Sm2S3 [Pnma]
functional: the study of doping limits (r2SCAN, against HSE06's band edges)
CBM energy minus n-type Fermi-level pinning energy: -1.40 eV
E_F − E_V at the p-type doping limit: 0.12 eV
larger of the n-type and p-type doping limits: 0.12 eV

Sc6As2S [P-62m], (10-10) surface
functional: DFT (r2SCAN)
remark: on (10−10), next to Sc
r2SCAN activation energy for dissociation of adsorbed NH3: 0.62 eV
r2SCAN transition-state energy for NH3 dissociation: -0.371 eV
NH3 dissociated-state energy with the fragments next to each other (r2SCAN meta-GGA): -2.72 eV

MgZnO2 [Pmc2_1, orthorhombic], (010) slab
functional: DFT (r2SCAN)
E_vac − E_VBM: 6.5 eV

ScCu5Ga7 [Imm2, orthorhombic], (110) slab
functional: DFT (r2SCAN)
surface energy σ: 1.1 J/m²